Calculated properties

orthorhombic ThYSi2 (space group Cmcm) / r²SCAN / bulk modulus K 96 GPa
orthorhombic Zr5Hf3O15 (space group Fmm2) / r²SCAN / bulk modulus K 194 GPa
Ag2Pt3TiSe6 (space group P-3m1) / r2SCAN+rVV10 / bulk modulus K 68 GPa
hexagonal Pt3Mg (space group P6_3/mmc) / r²SCAN / bulk modulus K 202 GPa